Formula & Space group & Functional & Remark & Magnetic moment per atom [μB/atom] \\
\hline
iron thiophosphate & C2/m & rev-vdW-DF2 & - & 0.00 \\
calcite-type manganese(II) carbonate & - & AM05 & in its own antiferromagnetic order & 0.00 \\
spinel trinickel tetrasulfide & - & hybrid DFT (HSE06) & - & 0.00 \\
lutetium nickel borocarbide & I4/mmm & DFT (LDA) & - & 0.00 \\